Calculated properties

| crystal | space group | system | theory | remark | nitrogen adsorption energy ΔE_ads per adatom (referenced to ½ N₂, negative if favorable, without zero-point correction) [eV] |
|---|---|---|---|---|---|
| orthorhombic titanium disilicide | #70 | freestanding (111) thin film (t = 1.24 nm), a < b < c setting, 20 atomic layers, Si-terminated on both faces with the cut 0.28 Å above the next Si layer, ordered N adlayer of 4.4 atoms/nm² on the top face | PBEsol on rescaled r2SCAN geometries | not checked against measurements; for the clean film: partly reconstructed from the ideal cut | -1.29 |